First-principles data

1. InGaZnO4 (P2/m), complex of a Zn vacancy defect and a H interstitial defect, atomically ordered alloy: HSE06 (remark: the host may rearrange around v_Zn–H_i(+1)) (+/−) level relative to the valence band maximum 0.85 eV, (+/−) level's depth below the conduction band minimum 2.14 eV
2. Ge8Se7S (P-1), Gd-for-Ge substitution, 2i site at (0.33, 0.73, 0.63): HSE06 (remark: 4f levels left out) (+/0) level relative to the valence band maximum 1.42 eV, (+/0) level's depth below the conduction band minimum 0.01 eV
3. HfZrO4 (Pc), Zr vacancy defect, atomically ordered alloy: r²SCAN (remark: the host may rearrange around v_Zr(-1); v_Zr can rearrange into a lower defect) (−/2−) level relative to the valence band maximum 1.07 eV
4. y-Y2Si2O7, Si vacancy defect, Wyckoff position 2e at (0.15, 0.25, 0.57): r²SCAN with HSE06 band edges (+/0) level relative to the valence band maximum 2.35 eV, (+/0) level's depth below the conduction band minimum 4.73 eV, (0/2−) level relative to the valence band maximum 3.03 eV, (0/2−) level's depth below the conduction band minimum 4.04 eV, (2−/4−) level relative to the valence band maximum 3.82 eV, (2−/4−) level's depth below the conduction band minimum 3.25 eV
5. BaPbF6 (R-3), F vacancy defect: r²SCAN with HSE06 band edges (+/0) level relative to the valence band maximum 3.75 eV, (+/0) level's depth below the conduction band minimum 1.62 eV, (0/−) level relative to the valence band maximum 3.97 eV, (0/−) level's depth below the conduction band minimum 1.39 eV
6. monoclinic LaVO4, Mg-for-La substitution: HSE06 (3+/2+) level relative to the valence band maximum 0.66 eV, (3+/2+) level's depth below the conduction band minimum 4.49 eV, (2+/+) level relative to the valence band maximum 1.14 eV, (2+/+) level's depth below the conduction band minimum 4.01 eV, (+/−) level relative to the valence band maximum 1.58 eV, (+/−) level's depth below the conduction band minimum 3.57 eV
7. ullmannite-type IrSbSe, Br-for-Se substitution: DD-RSH-CAM (remark: further charges may be stable) (+/0) level relative to the valence band maximum 1.67 eV, (+/0) level's depth below the conduction band minimum 0.04 eV
8. wolframite InTaO4 (P2/c), W-for-Ta substitution: HSE06 (+/0) level relative to the valence band maximum 3.89 eV, (+/0) level's depth below the conduction band minimum 1.41 eV, (0/−) level relative to the valence band maximum 4.52 eV, (0/−) level's depth below the conduction band minimum 0.78 eV, (−/2−) level relative to the valence band maximum 5.26 eV, (−/2−) level's depth below the conduction band minimum 0.04 eV
9. Cd8Te7Se (F-43m), Se vacancy defect: HSE06 (remark: further charges may be stable) (2+/0) level relative to the valence band maximum 1.06 eV, (2+/0) level's depth below the conduction band minimum 0.35 eV
10. Hf3ZrO8 (P1), H interstitial defect: r²SCAN with HSE06 band edges (+/−) level relative to the valence band maximum 3.86 eV, (+/−) level's depth below the conduction band minimum 1.92 eV
11. corundum (Al2O3), Ru-for-Al substitution: r²SCAN with HSE06 band edges (remark: further charges may be stable) (2+/+) level relative to the valence band maximum 1.82 eV, (2+/+) level's depth below the conduction band minimum 6.27 eV, (+/0) level relative to the valence band maximum 3.03 eV, (+/0) level's depth below the conduction band minimum 5.07 eV, (0/−) level relative to the valence band maximum 4.59 eV, (0/−) level's depth below the conduction band minimum 3.50 eV
12. 4H-SiC (P6_3mc), complex of a Cl-for-C substitution and a F interstitial defect: r²SCAN (2+/+) level relative to the valence band maximum 1.75 eV, (+/0) level relative to the valence band maximum 2.08 eV, (0/−) level relative to the valence band maximum 2.48 eV